Simulation summary

Within DFT (LDA), barium gallium germanide (BaGa$_{2}$Ge$_{2}$) (space group P$\bar{3}$m1) is found to have a formation energy of -0.41 eV per atom.
Within DFT (r2SCAN), the (110) surface of Ta3Nb4Rh (space group P4/mmm) (4.6 Å film) (remark: doubtful) is found to have a density of states within about 0.2 eV of the Fermi level of 1.307 states/eV per atom.